monoclinic Cr3 K1 O6 (space group C2/m) by r2SCAN+U -> maximum local magnetic moment 2.14 μB, Js 0.69 T, abs(P(EF)) 100 %, ferromagnetic stabilization energy relative to the lowest competing magnetic order 8 meV per magnetic atom
trigonal H9 K1 Tc1 Tl1 (space group P3m1) by r2SCAN -> ρ 3.98 g/cm3, energy relative to the most stable decomposition products 91 meV atom⁻¹, cohesive energy per atom 2.57 eV per atom
tetragonal Ge3 Os1 Th1 (space group I4mm) by r2SCAN -> ΔEf -0.5 eV per atom
cubic Br6 Cu1 Sc1 Tl2 (space group Fm3̄m) by DD-r2SCANH with spin-orbit coupling -> calculated band gap 3.6 eV
hexagonal Pt1 Te2 (space group P6₃/mmc) by r2SCAN+rVV10 -> calculated band gap Eg of an isolated single layer 0.78 eV
monoclinic Lu4 Nb3 O16 Ta1 (space group P2) by r2SCAN+rVV10 -> ρ 8.35 g/cm3, energy relative to the most stable decomposition products 1 meV atom⁻¹, cohesive energy per atom 7.37 eV per atom
cubic I6 Rb2 Ti1 (space group Fm3̄m) by an optimally tuned hybrid (PBE-based) -> tuned short-range exact-exchange admixture 42.6 %, spread of the Wannier function used for tuning 2.45 Å²
GdGaAl (space group P63/mmc) by r2SCAN -> cell volume per atom 22 Å3/atom